DFT-HSE06 run on HgMnSSe (Cm) (remark: not the ground state) finished: Mn–neighbour distance averaged over the 4 closest atoms = 2.514 Å
DFT-r2SCAN run on Sr4MnPdO6 (C2/m) finished: Mn–neighbour distance averaged over the 4 closest atoms = 1.916 Å, Pd–neighbour distance averaged over the 4 closest atoms = 2.078 Å